Computed values

When the band of the O-H stretch of OH bonded to Si (one mode per cell) at the reacting site before the step O-H* + O-MoO2Cl* → (O)2MoO2* + HCl (earlier: MoO2Cl2 binds at O-H and loses Cl as HCl) on Si(100)-(2×1), with one OH and one H on each dimer, and every OH on the same side of the row (1.2 nm² cell) is calculated with PBEsol (remark: not checked against measurements; another conformer than in r2SCAN+rVV10; rough, from few k-points), the IR band intensity per simulation cell (sum over both field directions parallel to the surface) is 54 km/mol.